Simulation summary

- GaGeO3 (P-31m): GGA-PBEsol static dielectric constant κ 9.4
- CsTaOCl$_4$ (C2): GGA-PBEsol static dielectric constant κ 7.6